DFT results

r2SCAN meta-GGA predicts that defect complex of an oxygen vacancy and an added fluorine atom near the a-Al₂O₃/a-InGaZnO₄ heterointerface (in the amorphous InGaZnO₄, 2.5 Å away from interface 2) (remark: one site in one model; a nearby site is lower; a lower state of another sort isn't counted; not checked against measurements) has a binding energy (positive if bound) relative to a free F atom (charge +1 before and after) of 6.14 eV. HISS gives defect complex of an oxygen vacancy and an added fluorine atom near the a-SiO₂/a-InGaZnO₄ heterointerface (in the amorphous InGaZnO₄, 6.4 Å away from interface 1) (remark: one site in one model; not checked against measurements) a binding energy (positive if bound) relative to a free F atom (charge +1 before and after) of 6.21 eV and a binding energy (positive if bound) relative to a free F atom (Fermi level at the CBM of amorphous InGaZnO4) of 5.38 eV.